Calculated properties

Si diffusion along the O–Si⁴⁺–O path at the SiO2/Si(110) interface (model D, hop around site 28, ∠Si–O–Si = 158° and 135°) was studied in r²SCAN (CP2K, on a learned potential's structure), where its migration barrier height ΔE_m equals 0.71 eV. Sb hopping along Si⁰-Si²⁺-O at a Si(110)/SiO2 interface, model C (entry 46: Si-Si 2.36 Å, Si-O-Si 141°) was studied in HSE06 (CP2K, on a learned potential's structure, mesh: 2), where its migration barrier height ΔE_m equals 0.51 eV. S migration along Si⁴⁺-O-Si⁴⁺ in amorphous SiO2 (model B, across site 26, Si-O-Si angle 136°) was studied in DFT-HSE06, where its migration barrier height ΔE_m equals 0.33 eV. Within DFT-HSE06, B hopping along O-Si⁴⁺-O in amorphous SiO2, model B (around 60: Si-O-Si 130° and 141°) is found to have a migration barrier height ΔE_m of 3.97 eV. Within DFT-HSE06, As hopping along Si⁰-Si²⁺-O at a Si(001)/SiO2 interface, model A (entry 30: Si-Si 2.39 Å, Si-O-Si 141°) is found to have a migration barrier height ΔE_m of 0.63 eV. lithium hopping along the O-Si⁴⁺-O unit at site 30, with Si-O-Si bond angles of 153° and 157°, at the +1.0%-strained SiO2/Si(001) interface (model B, net charge +1) was studied in r²SCAN (VASP, relaxed, arrangements: 3, test path: True), where its migration barrier height ΔE_m equals 0.32 eV. Within HSE06 (VASP, on relaxed structures, cutoff ev: 650, fock grid: Accurate), O hopping along O-Si⁴⁺-O in amorphous SiO2, model D (around 60: Si-O-Si 127° and 130°) is found to have a migration barrier height ΔE_m of 2.34 eV. Within DFT-HSE06, Ge hopping along O-Si⁴⁺-O in amorphous SiO2, model B (around 110: Si-O-Si 144° and 135°) is found to have a migration barrier height ΔE_m of 0.14 eV.